Calculated properties

Q: What does WC give for CaPbS2 in P4/mmm (remark: doubtful: it includes the strain energy of another functional's geometry)?
A: The enthalpy of mixing ΔH_mix from the Fm-3m end members CaS and PbS is 15.57 meV atom⁻¹.